Calculated properties

Crystal & Case & Theory & Remark & Segregation energy from an interstitial site in bulk NiAl (negative if bound) (most stable site) [eV] \\
\hline
interstitial O at the Σ7 (321)[-111] symmetric tilt grain boundary in CsCl-type NiAl & one solute atom per 0.92 nm² & DFT (r2SCAN) & not checked against measurements & -1.55 \\